Within AM05, a P substitutional on O (3-fold site) in YSeO₃F (space group P2₁/c) (1 in every 12 substituted) (remark: doubtful) is found to have a calculated width of the largest electronic gap close to EF of 2.052 eV.
A 2D sheet of HfNAt (space group Pmmn) (N = 2 layers) was studied in HSE06+D3, where its calculated Eg equals 1.97 eV.
A 2D sheet of TeSe₂ (space group R3̄m) (1-layer) was studied in LDA, where its cleavage energy Ecl equals 0.25 J m-2.
Co₃Fe₂Ge(101̄0) (space group P3̄m1) (10.3 Å thick layer) was studied in r²SCAN (remark: doubtful: it includes the strain energy of another functional's geometry), where its γ_surf equals 2.63 J m-2.
A Mn substitutional on Ag in Ag₃AsO₄ (space group P4̄3n) (1 in every 12 substituted) was studied in GGA-PBEsol, where its electronic DOS in a window of about ±0.4 eV centered on the Fermi energy equals 0.078 states/eV per atom, its spin polarisation near the Fermi level equals 28.55 %, its cell spin magnetic moment equals 4.981 μ_B and its largest atomic spin magnetic moment equals 4.098 μ_B.
SnGe2C4Si (space group I-4) was studied in HSE06, where its photon energy at which the absorption coefficient reaches 10 μm⁻¹ equals 4.758 eV, its reflectance (589 nm) equals 20.98 %, its index of refraction at 589 nm equals 2.690, its extinction coefficient at 589 nm equals 0.000, its index of refraction at 193 nm equals 4.043 and its extinction coefficient at 193 nm equals 1.574.
Within r²SCAN, a Lu substitutional on La (site 1 of 3) in GaRu₂La₅ (space group Fmmm) (1 in every 20 substituted) is found to have a ΔE_sub of -0.15 eV.
Within GGA-PBEsol, BaScTe3 (space group C2/m) is found to have a hole effective mass mh* harmonically averaged over directions of 0.957 m_e, a Hill shear modulus of 12.86 GPa, an E_VRH of 33.49 GPa, a Hill-averaged Poisson ratio of 0.302 and a longitudinal sound speed in the polycrystalline material of 2.914 km/s.
PdSr₃P₄ (space group Immm) was studied in OFR2 (remark: doubtful: it includes the strain energy of another functional's geometry), where its heat of formation equals -1.01 eV per atom.
CsAu2P (space group Cmcm) was studied in HSE06, where its volume per atom equals 32.4 Å³/atom.
Within GGA-PBEsol, HfCs₂Cl₄Br₂(100) (space group C2/m) (6.4 Å thick layer) is found to have an EA of 2.31 eV.
Within r²SCAN, pyrite-type IrO₂ (remark: doubtful: the average over energy may be far from the value at the Fermi level itself, and can even change the other way) is found to have an electronic DOS in a window of about ±0.4 eV centered on the Fermi energy of 0.624 states/eV per atom.
Within OFR2, Co10CuNi (space group Cm) (remark: doubtful: it includes the strain energy of another functional's geometry) is found to have an alloy formation enthalpy from the Amm2 parent compounds Co₅Ni and Co₅Cu of 7.182 meV atom⁻¹.
The (010) surface of Mg6SSe5 (space group C2/m) (11.5 Å film) was studied in HSEsol, where its ionisation energy equals 5.61 eV.
Within HISS, PtSrGe(001) (space group P2₁3) (6.6 Å thick layer) (remark: doubtful: it includes the strain energy of another functional's geometry) is found to have a γ_surf of 1.05 J m-2.
Ag₄Mg₂Sr (space group I4/mmm) was studied in HSE06 (remark: doubtful: it includes the strain energy of another functional's geometry), where its heat of formation equals -0.23 eV per atom.
A Te substitutional on Se (site 1 of 3) in Sn₃TaS₄Se₄ (space group Pm) (1 in every 8 substituted) was studied in mBEEF, where its electronic DOS in a window of about ±0.4 eV centered on the Fermi energy equals 0.233 states/eV per atom.
Within r²SCAN, a Na substitutional on Ca in CaSr₂O₃ (space group Fddd) (1 in every 4 substituted) is found to have a ΔE_sub of 4.73 eV.
GaTi₂N(101̄0) (space group P6₃/mmc) (5.2 Å thick layer) was studied in HSE06, where its electronic DOS in a window of about ±0.2 eV centered on the Fermi energy equals 0.421 states/eV per atom.
Within MGGAC, an I substitutional on S (site 2 of 3) in a sheet of VMoS₃Se (x_I = 5.56%) (remark: doubtful) is found to have a work function of 6.24 eV.
Within HSE06, an Al substitutional on Cd (next to 2 S and 2 Se) in ZnCd₅S₄Se₂ (space group Pmm2) (1 in every 20 substituted) is found to have a calculated width of the largest electronic gap close to EF of 1.788 eV and a calculated energy of the lowest unoccupied state relative to the highest occupied state of 0.000 eV.
A Hf substitutional on Ti in CuNi₄Ti (space group F4̄3m) (1 in every 4 substituted) was studied in HSE06, where its ΔE_sub equals -0.80 eV.
Within SCAN, Cs2KIrH6 (space group Fm-3m) (remark: doubtful: it includes the strain energy of another functional's geometry) is found to have a heat of formation of -0.46 eV per atom.
Within GGA-PBEsol, SnZn₂AuSr(100) (space group I4mm) (6.7 Å thick layer) is found to have a work function of 3.78 eV.